DFT results

[rev-vdW-DF2] V2RhGa in I4/mmm, #139 (remark: doubtful: it includes the strain energy of another functional's geometry): formation energy from the elements = -0.39 eV atom⁻¹
[r2SCAN+D3(BJ)-ATM] Bi2TeO5 in Aem2, #39: formation energy from the elements = -1.30 eV atom⁻¹